| Formula | Case | Theory | Remark | Result |
|---|---|---|---|---|
| β-Si3N4(0001) with 6.0 × 10¹⁴ cm⁻² OH and 6.0 × 10¹⁴ cm⁻² NH | reaction N-H* + Hf(OiPr)4 → N-Hf(OiPr)3* + iPrOH (Hf(OiPr)4 = tetraisopropoxohafnium), 1.50 nm² periodic slab, gas held at 10 Pa | transition-state theory on optB88-vdW//r²SCAN+rVV10 | r2SCAN+rVV10 missed its lab check on sticking probabilities; a lower path may exist; the slab has a lower form; with estimated vibrations | log10(k/s⁻¹) from the adsorbed state at 250 °C 1.8 |
| gaseous GaI3 | name: gallium triiodide | r²SCAN-D4//ωB97X-D3(BJ) | this method's mean absolute error is over its lab check's limit | vertical ionization potential 9.01 eV |
| hydrogenated amorphous silicon nitride (SiN:H) with 20% H (modelled as Si44N62H26) | reaction Si-H + H2O → Si-OH + H2 of one molecule with one Si-H bond, at one 1.48 Å bond picked for a low product, with the attacked Si bonded to 1 H and 3 N, and the leaving H to 1 Si | transition-state theory on r²SCAN+rVV10 | not checked against measurements; the glass is a bond-switching model; may be several orders of magnitude too high; no tunnelling or back reaction | log10(k/s⁻¹) at 25 °C, with the molecule already next to the bond -18.7; log₁₀ of the pseudo-first-order rate constant per bond in s⁻¹, in equilibrium with gas at 1 bar and 25 °C -18.7 |
| Se-substitutional Sn in freestanding ML 1T-PtSe2 | - | HSE06 | such values missed their lab check | donor level (+/0) above Ev 0.28 eV; donor level (+/0) below Ec 1.70 eV; vacuum-aligned ε(+1/0) -5.85 eV; acceptor level (0/-) above Ev 1.15 eV; acceptor level (0/-) below Ec 0.83 eV; vacuum-aligned ε(0/-1) -4.99 eV |